Formula & System & Functional & Remark & Result \\
\hline
polar orthorhombic (Pca21) HfO2 with Ca on 6.25% of the cation sites and Ta on 12.5% of the cation sites & stress-free, one quasi-random Hf26Ta4Ca2O64 cell, uniform polarization reversal with the polar and spacer layers swapping roles & DFT (PBEsol) & not checked against measurements & ferroelectric switching barrier 66.9 meV per formula unit; total energy change on polarization reversal with the dopant configuration frozen 4.0 meV per formula unit; P$_s$ along c (ΔP/2) 53.6 μC/cm2 \\
wurtzite-structure AlN containing 25 at.% beryllium and 25 at.% tin relative to total cations & stress-free, one quasi-random Al24Be12Sn12N48 cell, lowest unconstrained path found for polarization reversal in 48 formula units & DFT (LDA) & not checked against measurements & ferroelectric switching barrier 75.5 meV per formula unit \\
wurtzite AlN with Zn on 8.33% of the cation sites and Hf on 8.33% of the cation sites & (0001) film at -3% biaxial strain, one quasi-random Al40Zn4Hf4N48 cell, lowest unconstrained path found for polarization reversal in 48 formula units & DFT (LDA) & not checked against measurements & ferroelectric switching barrier 100.2 meV per formula unit \\
wurtzite ZnO with Be on 8.33% of the cation sites & (0001) film at -1% biaxial strain, one quasi-random Zn44Be4O48 cell, uniform polarization reversal through the layered hexagonal structure & DFT (r2SCAN) & not checked against measurements & ferroelectric switching barrier 281.7 meV per formula unit; total energy change on polarization reversal with the dopant configuration frozen 0.0 meV per formula unit; P$_s$ along c (ΔP/2) 91.5 μC/cm2 \\
polar orthorhombic (Pca21) HfO$_2$ with Y on 6.25% of the cation sites and compensating vacancies on 1.56% of the O sites & (001) film at +3% biaxial strain, one quasi-random Hf30Y2O63 cell, lowest unconstrained path found for polarization reversal in 32 formula units & DFT (LDA) & not checked against measurements; the path passes a structure below both polar states; its saddle is one of uniform reversal & ferroelectric switching barrier 21.4 meV per formula unit \\
polar orthorhombic (Pca21) HfO$_2$ with La on 6.25% of the cation sites and compensating vacancies on 1.56% of the O sites & (001) film at 0% biaxial strain, one quasi-random Hf30La2O63 cell, uniform polarization reversal through the tetragonal structure & HSE06 on r2SCAN+rVV10 geometries & not checked against measurements; the tetragonal structure is distorted & ferroelectric switching barrier 63.3 meV per formula unit \\
polar orthorhombic (Pca21) HfO$_2$ with La on 12.5% of the cation sites and compensating vacancies on 3.12% of the O sites & (001) film at -2% biaxial strain, one quasi-random Hf28La4O62 cell, lowest unconstrained path found for polarization reversal in 32 formula units & HSE06 on r2SCAN+rVV10 geometries & not checked against measurements; the polar phase is strongly distorted & ferroelectric switching barrier 78.1 meV per formula unit \\
polar orthorhombic (Pca21) HfO$_2$ with Sr on 6.25% of the cation sites and compensating vacancies on 3.12% of the O sites & (111) film at -2% biaxial strain, one quasi-random Hf30Sr2O62 cell, lowest unconstrained path found for polarization reversal in 32 formula units & HSE06 on r2SCAN+rVV10 geometries & not checked against measurements; the path passes a structure below both polar states & ferroelectric switching barrier 30.7 meV per formula unit \\